Computed values

According to GGA-PBEsol, the (11-20) face of GaInP2 (R-3m) (8.0 Å thick layer) has a surface energy γ of 0.73 J/m2. According to HSE, the (001) face of O3VZn (Pnma) (10.1 Å thick layer) (remark: doubtful: it includes the strain energy of another functional's geometry) has a surface energy γ of 1.12 J/m2. At the HSE level, the (11-20) face of AuHf4N2Sn (P-6m2) (8.1 Å thick layer) (remark: doubtful: it includes the strain energy of another functional's geometry) shows a surface energy γ of 1.75 J/m2. At the LDA level, the (100) face of Br3ClGeRb2 (Immm) (12.9 Å thick layer) (remark: doubtful: it includes the strain energy of another functional's geometry) shows a surface energy γ of 0.20 J/m2.